First-principles data

Fe4Co3MnB4 (space group Amm2)
functional: rSCAN
electronic density of states near the Fermi level (within about 0.4 eV): 0.561 states/eV per atom
spin polarization near EF: -49.24 %
largest local magnetic moment (spin contribution): 3.044 μ_B